Relaxed structures from a DFT study of Al at the Σ7 (321)[-111] symmetric tilt grain boundary in fcc Ir

They can include metastable forms and reference structures, such as a clean host or a free molecule. Learned potentials proposed many of the starting structures, and made any amorphous part.

A bicrystal and its third vector (AlIr143), relaxed in r2SCAN:
144
Lattice="8.8796 -4.1531 0.0041 2.2199 8.3061 -0.012 -0.0047 -0.0351 25.2358" pbc="T T T"
Ir 6.042 -2.517 0.548
Ir 3.826 1.637 0.549
Ir 1.606 5.792 0.535
Ir 3.995 -0.88 0.904
Ir 1.776 3.275 0.884
Ir 8.432 3.273 0.89
Ir 1.646 0.376 1.414
Ir 8.305 0.376 1.408
Ir 6.082 4.528 1.401
Ir 8.293 -2.227 1.963
Ir 6.075 1.927 1.959
Ir 3.855 6.081 1.962
Ir 6.109 -0.741 2.482
Ir 3.888 3.412 2.484
Ir 10.548 3.413 2.472
Ir 3.876 0.733 2.987
Ir 1.657 4.883 2.974
Ir 8.316 4.887 2.975
Ir 1.657 2.217 3.471
Ir 8.318 2.218 3.472
Ir 6.098 6.372 3.479
Ir 1.664 -0.446 4.013
Ir 8.327 -0.442 4
Ir 6.106 3.712 4
Ir 8.32 -3.114 4.515
Ir 6.101 1.037 4.517
Ir 3.883 5.189 4.505
Ir 10.548 2.516 5.04
Ir 6.11 -1.635 5.055
Ir 3.891 2.517 5.052
Ir 8.326 3.994 5.548
Ir 3.889 -0.149 5.571
Ir 1.669 3.992 5.555
Ir 1.656 1.333 6.045
Ir 8.317 1.33 6.035
Ir 6.096 5.484 6.042
Ir 8.332 -1.331 6.579
Ir 6.111 2.826 6.584
Ir 3.893 6.985 6.571
Ir 6.108 0.165 7.08
Ir 3.879 4.316 7.072
Ir 10.54 4.312 7.06
Ir 6.099 -2.518 7.585
Ir 3.874 1.633 7.582
Ir 1.662 5.792 7.563
Ir 3.887 -1.042 8.123
Ir 1.674 3.125 8.118
Ir 8.326 3.112 8.111
Ir 8.307 0.44 8.613
Ir 1.664 0.45 8.631
Ir 6.092 4.591 8.63
Ir 8.338 -2.22 9.144
Ir 3.904 6.094 9.148
Ir 6.107 1.938 9.15
Ir 6.122 -0.732 9.647
Ir 10.56 3.41 9.641
Ir 3.885 3.438 9.681
Ir 1.646 4.905 10.113
Ir 8.321 4.893 10.136
Ir 3.879 0.748 10.154
Ir 6.137 6.371 10.645
Ir 1.711 2.238 10.675
Ir 8.352 2.226 10.661
Ir 1.69 -0.375 11.214
Ir 8.355 -0.392 11.219
Ir 6.123 3.773 11.221
Ir 8.208 -3.288 11.729
Ir 5.993 0.853 11.738
Al 3.644 4.964 11.828
Ir 6.168 -1.659 12.086
Ir 3.951 2.49 12.115
Ir 10.614 2.499 12.065
Ir 5.052 6.584 13.096
Ir 9.477 -1.679 13.16
Ir 7.272 2.473 13.153
Ir 2.653 0.817 13.527
Ir 9.352 0.847 13.527
Ir 7.124 4.997 13.525
Ir 5.014 -0.434 14.027
Ir 9.455 3.705 14.028
Ir 2.765 3.628 14.108
Ir 2.791 6.283 14.548
Ir 7.231 -1.993 14.584
Ir 5.015 2.163 14.585
Ir 0.549 0.67 15.083
Ir 7.206 0.676 15.079
Ir 4.98 4.829 15.067
Ir 2.767 -0.808 15.591
Ir 9.425 -0.809 15.608
Ir 7.209 3.356 15.594
Ir 4.987 -2.285 16.108
Ir 2.768 1.847 16.14
Ir 9.428 1.863 16.097
Ir 4.985 0.372 16.623
Ir 2.767 4.527 16.622
Ir 9.426 4.526 16.617
Ir 7.2 -1.109 17.127
Ir 4.988 3.049 17.126
Ir 2.768 7.19 17.118
Ir 0.539 1.563 17.665
Ir 7.198 1.567 17.659
Ir 4.976 5.718 17.659
Ir 2.762 0.085 18.177
Ir 9.422 0.089 18.175
Ir 7.201 4.243 18.17
Ir 4.99 -1.401 18.668
Ir 2.774 2.754 18.664
Ir 9.433 2.751 18.653
Ir 7.196 -2.897 19.208
Ir 4.978 1.256 19.209
Ir 2.756 5.413 19.205
Ir 0.548 -0.235 19.693
Ir 7.207 -0.232 19.686
Ir 4.988 3.921 19.687
Ir 9.429 -1.71 20.197
Ir 7.21 2.443 20.189
Ir 4.991 6.592 20.192
Ir 2.762 0.96 20.738
Ir 9.422 0.965 20.735
Ir 7.202 5.117 20.731
Ir 4.989 -0.515 21.249
Ir 2.767 3.637 21.238
Ir 9.429 3.637 21.236
Ir 7.197 -2.009 21.774
Ir 4.976 2.143 21.776
Ir 2.756 6.298 21.768
Ir 0.537 0.658 22.259
Ir 7.195 0.66 22.26
Ir 4.975 4.81 22.262
Ir 2.77 -0.816 22.772
Ir 9.428 -0.814 22.766
Ir 7.209 3.338 22.762
Ir 4.953 -2.3 23.288
Ir 2.733 1.853 23.289
Ir 9.393 1.853 23.281
Ir 4.962 0.302 23.848
Ir 2.743 4.454 23.834
Ir 9.402 4.458 23.833
Ir 7.314 -0.952 24.349
Ir 5.098 3.203 24.348
Ir 2.88 7.36 24.35
Ir 0.483 1.568 24.699
Ir 7.143 1.565 24.699
Ir 4.924 5.72 24.7
